DFT results

1. NaMnAs [P4/nmm]: DFT (PBE) net magnetic moment 0.00 μB/atom
2. Sr3In2P4 [Pnnm]: HSE06 hybrid DFT calculated band gap 1.31 eV
3. CoOsAl2 [Fm-3m]: r2SCAN meta-GGA density 10.05 g/cm³, energy above competing phases 6 meV/atom, cohesive energy 5.51 eV/atom, states at Fermi level 0.35 per eV per atom
4. strontium zirconium selenide [Pnma]: r2SCAN+D3 density 5.38 g/cm³, energy above competing phases 0 meV/atom
5. CsK2H3 [Immm]: HSE06 hybrid DFT calculated least direct gap 3.88 eV
6. Cs2AlH2(BH4) [Cmcm]: HSE06 hybrid DFT calculated band gap 1.32 eV
7. LiSrNbS4 [I-4]: r2SCAN meta-GGA volume 25.0 Å³/atom
8. C14 ZrCr2 [P63/mmc]: DFT (PBE) formation energy -0.02 eV/atom